Calculated properties

Formula	Symmetry	Method	Result
trigonal AlMgLiF<sub>6</sub>	P321	r2SCAN shifted to the HSE06 gap	ordinary refractive index at 589 nm 1.39; RI at 589 nm (along c) 1.38
monoclinic BeBiCsS<sub>3</sub>	P2<sub>1</sub>/m	r2SCAN shifted to the HSE06 gap + spin-orbit coupling	index of refraction at 589 nm along a principal axis tilted 10° from a 2.49; refractive index at 589 nm at 30° to the c axis 3.04; RI at 589 nm (along b) 3.09
trigonal CaGeIrO<sub>6</sub>	P-31c	r2SCAN shifted to the HSE06 gap	ordinary refractive index at 589 nm 3.62; RI at 589 nm (along c) 2.46
monoclinic CuTlNaCl<sub>6</sub>	C2	r2SCAN+rVV10 shifted to the HSE06 gap	index of refraction at 589 nm along a principal axis tilted 41° from a 1.79; refractive index at 589 nm at 45° to the c axis 1.94; RI at 589 nm (along b) 1.96